Calculations on an O atom (neighbours Ga at 1.88 Å (which has 4 O), Ga at 1.90 Å (4 O), Ga at 1.95 Å (2 O); 3.16 Å from the defect) at an O vacancy holding one H (charge -1; as H on metal; the missing O was bonded to 3 Ga; nearest metals Ga at 1.5 Å, Ga at 2.1 Å, Ga at 2.4 Å, Ga at 3.7 Å and Ga at 3.8 Å) in amorphous In-Ga-Zn oxide (In:Ga:Zn = 1:4:1) with LAK on r2SCAN geometries (remark: such values missed their lab check; a learned potential made the glass; metals trap two of the electrons, and in HSE06 such forms are almost never as stable as charge +1) yield a ¹⁷O C_Q of 5.63 MHz and an EFG asymmetry parameter η of 0.73.
With r2SCAN with semicore states, we obtain for an O atom (bonded to 4 In at 2.15 to 2.22 Å) in amorphous mixed oxide of indium, gallium and zinc in the atomic proportions 5:1:3 (defect-free, quenched sample 5) (remark: such values missed their lab check; a learned potential made the glass) a ¹⁷O C_Q of 3.43 MHz.
With r2SCAN with semicore states, we obtain for an O atom (bonded to 2 In and 2 Zn at 2.03 to 2.21 Å) in amorphous In-Zn mixed oxide with a molar In-to-Zn ratio of 1:1 (defect-free, quenched sample 7) (remark: such values missed their lab check; a learned potential made the glass) a ¹⁷O C_Q of -3.63 MHz.
Calculations on an O atom (bonded to 4 Zn; 3.59 Å from the defect) at an O vacancy (charge +2; the missing O was bonded to 1 Ga and 3 Zn; nearest metals Zn at 1.8 Å, Zn at 2.1 Å, Zn at 2.3 Å, Ga at 2.5 Å and Zn at 3.2 Å) in amorphous Ga-Zn mixed oxide with a molar Ga-to-Zn ratio of 1:5 with HSE06 on r2SCAN geometries (remark: such values missed their lab check; a learned potential made the glass) yield a ¹⁷O C_Q of -1.98 MHz.
Calculations on an O atom (bonded to 3 In and 1 Zn; 3.86 Å from the defect) at interstitial H (charge -1; as a hydroxyl; nearest metals In at 2.4 Å, Zn at 2.5 Å, Zn at 2.5 Å, In at 2.6 Å and Zn at 3.4 Å) in amorphous In-Zn mixed oxide with a molar In-to-Zn ratio of 1:2 with DFT (r2SCAN) (remark: such values missed their lab check; a learned potential made the glass; it may ionize in a larger cell; metals trap two of the electrons, and in HSE06 such forms are almost never as stable as charge +1) yield a ¹⁷O C_Q of -1.33 MHz and an EFG asymmetry parameter η of 0.48.
Calculations on an O atom (bonded to 1 Ga and 2 Zn; 3.11 Å from the defect) at interstitial H (charge +1; as a hydroxyl; nearest metals Zn at 2.3 Å, Zn at 2.5 Å, Ga at 2.6 Å, Zn at 2.8 Å and Ga at 2.9 Å) in amorphous Ga-Zn mixed oxide with a molar Ga-to-Zn ratio of 1:2 with HSE06 on r2SCAN geometries (remark: such values missed their lab check; a learned potential made the glass; includes a lasting rearrangement of the glass) yield a ¹⁷O C_Q of 5.75 MHz.
With LAK on r2SCAN geometries, we obtain for an O atom (bonded to 2 Ga and 1 Zn; 2.91 Å from the defect) at an O vacancy holding two H (charge 0; as two H on metals; the missing O was bonded to 1 Ga and 3 Zn; nearest metals Zn at 1.7 Å, Zn at 2.0 Å, Ga at 2.3 Å, Zn at 2.9 Å and Ga at 3.2 Å) in amorphous In-Ga-Zn oxide (In:Ga:Zn = 1:3:2) (remark: such values missed their lab check; a learned potential made the glass; the sign means little, as η is near 1) a ¹⁷O C_Q of -4.07 MHz.
With HSE06 on r2SCAN geometries, we obtain for an O atom (bonded to 1 In and 2 Ga; 2.65 Å from the defect) at an O vacancy holding one H (charge -1; as H on metal; the missing O was bonded to 2 In and 2 Ga; nearest metals Ga at 1.6 Å, Ga at 1.7 Å, In at 2.5 Å, In at 2.9 Å and In at 3.5 Å) in amorphous mixed oxide of indium, gallium and zinc in the atomic proportions 3:2:1 (remark: such values missed their lab check; a learned potential made the glass; metals trap two of the electrons, and in HSE06 such forms are almost never as stable as charge +1; includes a lasting rearrangement of the glass) a ¹⁷O C_Q of 5.80 MHz.
Calculations on an O atom (bonded to 1 In and 2 Ga; 2.67 Å from the defect) at an O vacancy holding one H (charge +1; as H on metal; the missing O was bonded to 3 In and 1 Zn; nearest metals In at 2.1 Å, In at 2.2 Å, Zn at 2.2 Å, In at 2.4 Å and Ga at 2.9 Å) in amorphous mixed oxide of indium, gallium and zinc in the atomic proportions 3:1:1 with DFT (r2SCAN) (remark: such values missed their lab check; a learned potential made the glass) yield a ¹⁷O C_Q of 4.85 MHz and an EFG asymmetry parameter η of 0.45.
With HSE06 on r2SCAN geometries, we obtain for an O atom (bonded to 1 In, 1 Ga and 2 Zn; 3.11 Å from the defect) at an O vacancy (charge +2; the missing O was bonded to 2 In, 1 Ga and 1 Zn; nearest metals Zn at 2.2 Å, Ga at 2.3 Å, In at 2.5 Å, In at 2.5 Å and Ga at 3.2 Å) in amorphous mixed oxide of indium, gallium and zinc in the atomic proportions 4:1:1 (remark: such values missed their lab check; a learned potential made the glass; includes a lasting rearrangement of the glass; the sign means little, as η is near 1) a ¹⁷O C_Q of -2.92 MHz.
With DFT (r2SCAN), we obtain for an O atom (bonded to 1 Ga and 2 Zn; 3.12 Å from the defect) at an O vacancy (charge 0; the missing O was bonded to 3 Ga; nearest metals Ga at 1.5 Å, Ga at 1.9 Å, Ga at 2.1 Å, Zn at 3.2 Å and Zn at 3.6 Å) in amorphous Ga-Zn mixed oxide with a molar Ga-to-Zn ratio of 1:1 (remark: such values missed their lab check; a learned potential made the glass; includes a lasting rearrangement of the glass) a ¹⁷O C_Q of 4.55 MHz and an EFG asymmetry parameter η of 0.50.
With LAK on r2SCAN geometries, we obtain for an O atom (bonded to 3 In and 1 Zn; 2.56 Å from the defect) at an O vacancy with one H 3.5 Å away (charge -1; as H on metal; the missing O was bonded to 3 In and 1 Zn; the metals nearest to the vacant site are In at 1.9 Å, In at 2.2 Å, In at 2.2 Å, In at 2.4 Å and Zn at 2.9 Å) in amorphous In-Ga-Zn oxide (In:Ga:Zn = 4:2:3) (remark: such values missed their lab check; a learned potential made the glass; it may ionize in a larger cell; metals trap two of the electrons, and in HSE06 such forms are almost never as stable as charge +1; the sign means little, as η is near 1) a ¹⁷O C_Q of -2.88 MHz.